DFT-r2SCAN gives FrSr(BH4)3 (P21212) a hole mass (along c) of 1.9 m_e, a hole mass (along b) of 3.7 m_e and a hole mass (along a) of 5.9 m_e.